1. rhombohedral Ge2Sb2Se5 in #160: r²SCAN+rVV10 cell volume per atom 26 A^3/atom